| Crystal | Symmetry | Theory | Remark | Top optical phonon [cm-1] |
|---|---|---|---|---|
| KO4I | F-43m, no. 216 | MACE-MPA-0 (machine-learned potential) | without LO-TO splitting | 797 |
| Hf3CN | R3m, no. 160 | PET-OMAD-S (machine-learned potential) | without LO-TO splitting | 586 |
| TaSiC2 | P3m1 | PET-MAD-S 1.6 (machine-learned potential) | without LO-TO splitting | 836 |
| BiSbSe3 | R3m, no. 160 | MACE-MPA-0 (machine-learned potential) | doubtful: it relaxed to a cell whose proportions differ from the given one's by over 8%; without LO-TO splitting | 120 |